[DFT (r2SCAN)] amorphous InGaZnO4 of low density (4.75 g/cm³), Zn atom (bonded to 3 O and 1 H; to 3 O without the defect; 1.73 Å from the defect) at interstitial H (charge -1; as H on metal; nearest metals Ga at 1.7 Å, Zn at 1.7 Å, Zn at 3.4 Å, In at 3.6 Å and Zn at 3.6 Å) (remark: such values missed their lab check; a learned potential made the glass; usually not the lowest form at this charge): zinc-67 quadrupolar coupling C_Q = -29.6 MHz, electric field gradient asymmetry parameter = 0.69
[DFT (r2SCAN)] amorphous mixed oxide of indium, gallium and zinc in the atomic proportions 1:1:2, Zn atom (bonded to 4 O; 2.48 Å from the defect) at interstitial H (charge -1; as a hydroxyl; nearest metals Zn at 2.4 Å, Zn at 2.4 Å, Zn at 2.5 Å, Ga at 2.8 Å and In at 3.0 Å) (remark: such values missed their lab check; a learned potential made the glass; it may ionize in a larger cell; metals trap two of the electrons, and in HSE06 such forms are almost never as stable as charge +1): zinc-67 quadrupolar coupling C_Q = 9.0 MHz, electric field gradient asymmetry parameter = 0.42